Simulation summary

crystal & space group & case & functional & remark & result \\
\hline
Ta5Mo & P-3m1 & (10-10) surface, 12.0 Å film & r2SCAN & - & DOS near EF (about ±0.2 eV) 1.209 states/eV per atom \\
Sc4Pt3Ga(11-20) & No. 166 & 11.6 Å film & r2SCAN & - & DOS near EF (about ±0.2 eV) 0.559 states/eV per atom \\
VTa2NbC4 & R3m & (11-20) surface, 4.6 Å film & r²SCAN+SOC & - & DOS near EF (about ±0.2 eV) 0.474 states/eV per atom \\
TiMoAlC(11-20) & No. 186 & 7.5 Å film & PBEsol & - & DOS near EF (about ±0.2 eV) 0.598 states/eV per atom \\
ordered Mg0.25Zn0.75Rh(11-20) & No. 166 & 8.5 Å film & HSE06 & doubtful & DOS near EF (about ±0.2 eV) 0.456 states/eV per atom \\
Ti2Ag5(110) & No. 139 & 6.1 Å film & r2SCAN & - & DOS near EF (about ±0.2 eV) 0.894 states/eV per atom \\
Pd2CuAl3 & No. 164 & - & HSE06 & - & DOS near EF (about ±0.2 eV) 0.167 states/eV per atom \\
Ir2Rh & No. 71 & - & PBEsol & - & DOS near EF (about ±0.2 eV) 0.963 states/eV per atom; ⟨vF⟩ 5.644 10⁵ m/s \\